First-principles data

## SiO2 on (111) silicon, O vacancy (charge 0; 3.8 Å into the amorphous SiO2 from the interface; nearest its centre are Si at 1.4 Å, Si at 1.4 Å and O at 2.4 Å) in a stack
PBEsol on HSE06 geometries results
remark: atoms' shifts narrowly missed their lab check; one small model of the interface
initial-state Si 2p binding-energy shift caused by the defect (mean over 2 atoms 1.4 Å from the defect's centre): 0.03 eV
initial-state O 1s binding-energy shift caused by the defect (mean over 2 atoms 2.4 Å from the defect's centre): 0.03 eV
initial-state O 1s binding-energy shift caused by the defect (mean over 2 atoms 2.5 Å from the defect's centre): 0.03 eV
initial-state O 1s binding-energy shift caused by the defect (mean over 2 atoms 2.6 Å from the defect's centre): 0.01 eV
initial-state O 1s binding-energy shift caused by the defect (one atom 2.8 Å from the defect's centre): 0.13 eV
initial-state O 1s binding-energy shift caused by the defect (one atom 3.2 Å from the defect's centre): 0.03 eV